## CsRbSBr3I3 (R3m)
PW91 results
remark: doubtful: it includes the strain energy of another functional's geometry
mixing energy relative to Cs₂SBr₃I₃ and Rb₂SBr₃I₃ in the R3m structure: 0.609 meV per atom